Simulation summary

MnPBr [Pca2_1, no. 29], (100) slab, 8.8 Å film by DFT-LDA (remark: not the ground state) → net spin moment 0.99 μB/atom
hcp elemental gadolinium, (0001) slab, 8.7 Å film by r²SCAN → net spin moment 8.30 μB/atom
CoNiCu [Imm2] by GGA-PBEsol → net spin moment 0.77 μB/atom
Fe2CoNi [Pmmm], (110) surface, 4.1 Å film by GGA-PBEsol → net spin moment 2.06 μB/atom